| compound | symmetry | theory | result |
|---|---|---|---|
| Mn2Rh3Ir3 | Pmmm | r²SCAN + SOC | orbital moments (spins along c, Mn) 0.041 μB |
| tetragonal BFeLaN | P4/nmm | r²SCAN + SOC | orbital moments (spins along a, La) -0.008 μB |
| hexagonal Pt3Rh3V2 | P-6m2 | r²SCAN + SOC | orbital moments (spins along c, Rh) 0.017 μB; orbital moments (spins along c, Pt) 0.031 μB; orbital moments (spins along a, Rh) 0.011 μB; orbital moments (spins along a, Pt) 0.031 μB |
| tetragonal MnPdPt2 | P4/mmm | r²SCAN + SOC | orbital moments (spins along c, Mn) 0.017 μB; orbital moments (spins along c, Pd) 0.010 μB; orbital moments (spins along c, Pt) 0.029 μB; orbital moments (spins along a, Mn) 0.019 μB; orbital moments (spins along a, Pd) 0.000 μB; orbital moments (spins along a, Pt) 0.043 μB |